transition-state theory on ωB97M(2)//PBE0-D3(BJ) with Lindemann falloff gives the gas-phase reaction BH2N(C(CH3)(NCH(CH3)2))(CH(CH3)2) → CH3CH(CH3)NC(CH3)NC(CH3)CH3 + BH3 (remark: the same calculation in ωB97M-V missed its lab check on main-group rates; the saddle lies below the separated products) a log10 of an upper bound on the rate constant in s⁻¹ at 300 °C, in 100 Pa of N₂ of -2.7.